DFT results

M-phase (P21/c) Hf$_{0.5}$Zr$_{0.5}$O$_2$ ($\bar{1}$01) film with 5 layers of metal ions and vacuum on both sides, Hf and Zr in alternate planes, bare by r²SCAN+rVV10 (remark: this method missed its lab check) → relative change in interlayer spacing from the bulk value for cation layers 1 and 2 (layer 1 at the face with the higher vacuum level) -9.9 %, relative change in interlayer spacing from the bulk value for cation layers 2 and 3 (layer 1 at the face with the higher vacuum level) 0.6 %, relative change in interlayer spacing from the bulk value for cation layers 3 and 4 (layer 1 at the face with the higher vacuum level) 0.2 %, relative change in interlayer spacing from the bulk value for cation layers 4 and 5 (layer 1 at the face with the higher vacuum level) -9.4 %
methylated amorphous SiO2 (a model of SiOCH), with 2.8 Si-CH3 and 1.4 OH per nm², reaction MoOF4 → MoOF3* + F* (opening one of the surface's Si-O bonds), 1.45 nm² cell by HSE06-D3(BJ)//r²SCAN+rVV10 (remark: r2SCAN+rVV10 missed its lab check on barriers; a higher saddle may lie on the way; one patch of a glass that a learned potential made; the slab may have a lower form) → activation energy from the adsorbed state 1.09 eV, saddle-point energy relative to the isolated reactants 0.22 eV
amorphous WO$_3$ with 4.1 × 10¹⁴ OH/cm² (model of W native oxide), butylphosphonic acid adsorbed, 1.46 nm² cell, gas at 10 Pa by transition-state theory on optB88-vdW//r²SCAN+rVV10 (remark: not checked against measurements; one patch of a glass that a learned potential made) → log10 θ$_{eq}$ of the intact molecule at 250 °C, neglecting reactions 0.0
CH$_3$CH(CH$_3$)O* → CH$_3$C(CH$_3$)O* + H* on W(110) by harmonic transition-state theory on optB88-vdW//rev-vdW-DF2 (remark: the same calculation in rev-vdW-DF2 missed its lab check on barriers) → log10 k$_{fwd}$ (s⁻¹) at 200 °C 4.3, log10 k$_{fwd}$ (s⁻¹) at 300 °C 5.8, log10 k$_{fwd}$ (s⁻¹) at 400 °C 6.9, common logarithm of the rate constant of the back reaction in s⁻¹ per site, at 300 °C and unit coverages 4.4
amorphous InZnO_x (In/Zn = 1/1), Zn atom (bonded to 4 O; 3.76 Å from the defect) at an O vacancy holding one H (charge +1; as H on metal; the missing O was bonded to 2 In and 1 Zn; nearest metals In at 2.0 Å, Zn at 2.1 Å, In at 2.2 Å, In at 3.1 Å and Zn at 3.7 Å) by HSE06 on r²SCAN geometries (remark: such values missed their lab check; a learned potential made the glass; the sign means little, as η is near 1) → ⁶⁷Zn quadrupole coupling constant (C_Q) 8.9 MHz
Pd grown pseudomorphically on Ag(111), 1 monolayer by r²SCAN+rVV10 → work function, φ 5.21 eV, nearest-neighbor distance from the first layer to substrate Ag 2.78 Å, Bader charge q per atom, first atomic layer -0.11 e, top-layer spin magnetic moment per atom (Hirshfeld, absolute value) 0.00 μ_B, top-layer d-band center, ε$_d$ − E$_F$ -1.52 eV
gas-phase reaction Co(EtCp)2 + NH3 → Co(EtCp)(NH2) + EtCpH by PBE0-D3(BJ) (remark: not checked against measurements; a ground state's spin is unsure; the products need a change of spin; the barrier from the reactants' complex may be much higher) → H$_{TS}$ − ΣH(separated reactants) at 298 K, one step 121.5 kJ mol⁻¹, entropy of activation at 298 K and 1 bar (elementary step, from separated reactants) -150 J/(mol K)
gas-phase protolysis Ru(EtCp)(dmpd) + N2H4 → Ru(NH2NH)(dmpd) + EtCpH, EtCpH: 1-ethylcyclopentadiene, dmpd: 2,4-dimethylpentadienyl by transition-state theory with Eckart tunneling on ωB97M-V//ωB97X-D3(BJ) (remark: this method missed its lab check on rates; part of the path wasn't followed, so the barrier may be higher) → log₁₀ of the second-order rate constant (cm³ molecule⁻¹ s⁻¹) in the infinite-pressure limit at 100 °C -38.4, log₁₀ of the second-order rate constant (cm³ molecule⁻¹ s⁻¹) in the infinite-pressure limit at 200 °C -33.5, log₁₀ of the second-order rate constant (cm³ molecule⁻¹ s⁻¹) in the infinite-pressure limit at 300 °C -30.3, log₁₀ of the second-order rate constant (cm³ molecule⁻¹ s⁻¹) in the infinite-pressure limit at 400 °C -28.0
reaction Ti(NH2)CpCl2* → TiCp(NH)Cl2* + H* on N/Ti-terminated TiN(100) by RPBE//rev-vdW-DF2 (remark: this method puts whole depositions too far uphill) → reaction energy with each species adsorbed separately 0.25 eV
amorphous InGaO_x (In/Ga = 1/5), Ga atom (bonded to 4 O; 3.97 Å from the defect) at an O vacancy (charge +2; the missing O was bonded to 1 In and 2 Ga; nearest metals Ga at 2.0 Å, In at 2.4 Å, Ga at 2.5 Å, Ga at 3.4 Å and Ga at 3.7 Å) by HSE06 on r²SCAN geometries (remark: such values missed their lab check; a learned potential made the glass; the structure isn't a minimum in HSE06; includes a lasting rearrangement of the glass) → nuclear quadrupole coupling constant C_Q of ⁷¹Ga 13.7 MHz
W(NtBu)2(NMe2)2 adsorbed on hydroxylated α-Al2O3(0001), with 15.3 bridging OH per nm², coverage 0.73 per nm², intact by rev-vdW-DF2//r²SCAN+rVV10 (remark: not checked against measurements) → adsorption energy, defined as E(adsorbate/surface) − E(surface) − E(free adsorbate) -0.90 eV
polar orthorhombic ZrO$_2$ with Ti substituting for 6.25% of the cations, (111) film at +1% biaxial strain, one quasi-random Zr30Ti2O64 cell by PBEsol (remark: not checked against measurements) → lattice constant a 5.282 Å, lattice parameter b 5.046 Å, c-axis lattice constant 5.067 Å